DFT results

compound; space group; case; method; energy offset E_CBM − E(H⁺/H₂) at pH 7 (DD-RSH-CAM, vacuum scale) [eV]; DD-RSH-CAM band-edge overpotential available for oxygen evolution at pH 7 [eV]; limiting driving force for water splitting at pH 7 (DD-RSH-CAM) [eV]
B1 La3 N4; No. 167; (112̄0) facet, against: water; band alignment in DD-RSH-CAM (as a correction to r2SCAN); 3.16; -2.18; -2.18